Simulation summary

Si substituting for Co at the Σ5 (310)[001] symmetric tilt grain boundary in fluorite CoSi2, solute coverage 1.12 atoms/nm²; DFT (r2SCAN) (remark: a lower structure may exist); shortest Si–Co interatomic distance 2.35 angstrom; minimum Si–Si separation 2.39 angstrom; net Bader charge of the Si solute atom 0.24 e; solute-induced expansion normal to the boundary (relative to the clean boundary) 0.02 angstrom